Simulation summary

crystal & space group & system & functional & change in total supercell magnetisation on introducing a vacancy [μ_B] \\
\hline
scheelite-type thorium germanate & - & neutral O vacancy (VO) & r2SCAN meta-GGA & 0.00 \\
monoclinic Mn2FeSbO6 & P21/c, monoclinic & neutral O vacancy (VO) & r2SCAN+U & 0.00 \\
cubic Hg2Ta2O7 & Fd-3m, cubic & neutral O vacancy (VO) & r2SCAN meta-GGA & 0.00 \\
Mg9Ge2S8 & R3m & neutral S vacancy & r2SCAN meta-GGA & 0.00 \\
SrLa7Al8O24 & Pm-3m & neutral O vacancy & r2SCAN meta-GGA & 0.00 \\
rhombohedral Sc3Ti2N5 & R-3m, rhombohedral & neutral N vacancy (VN) & r2SCAN meta-GGA & 0.00 \\
BiSc2O2 & I4/mmm & neutral O vacancy & r2SCAN meta-GGA & 0.00 \\
monoclinic MgVO2 & P2/m, monoclinic & neutral Mg vacancy (Vac_{Mg}) & r2SCAN meta-GGA & 0.34 \\
monoclinic Mo6Ni3GeN2 & C2, monoclinic & neutral N vacancy (VN) & r2SCAN meta-GGA & 0.00 \\
Ag3Mg6ZnAl2Te12 & I-42m & neutral Mg vacancy & r2SCAN meta-GGA & 0.00 \\
chalcopyrite ZnSiP2 & I-42d & neutral Zn vacancy & r2SCAN+rVV10 & 1.68 \\
LuNi3 & P-4m2 & neutral Ni vacancy & r2SCAN meta-GGA & -0.75 \\
cubic CaZr20Nb6N27 & Fm-3m, cubic & neutral N vacancy (VN) & r2SCAN meta-GGA & 0.00 \\
tetragonal Ta4PtZn2 & I4/mmm, tetragonal & neutral Zn vacancy (VZn) & r2SCAN meta-GGA & 0.00 \\
tetragonal K8Bi3Pa5O24 & P4/m, tetragonal & neutral O vacancy (VO) & r2SCAN meta-GGA & 0.00 \\
rhombohedral Co3Sb4O6F6 & R3, rhombohedral & neutral O vacancy (VO) & r2SCAN+U & 0.00 \\